Computed values

crystal & system & theory & E$_{vac}$ − E$_{F}$ [eV] \\
\hline
Sb2Te3 & Br substituting for Te (6-fold site) in a sheet, 4.76% Br & PW91 & 3.87 \\